Q: What does HSE06 give for V₂SiO₄ (Fd-3m)?
A: The calculated VBM–CBM gap is 3.08 eV.